A lithium atom occupying a silicon lattice site in GeSi3 (No. 115) (an ordered alloy, on the 2g site with 2 Si + 2 Ge neighbours at a mean 2.38 Å) was studied in HSE06, where its d_min(Li–Si), q = -2 equals 2.35 Å and its Li displacement from the ideal lattice site, charge state -2 equals 0.07 Å.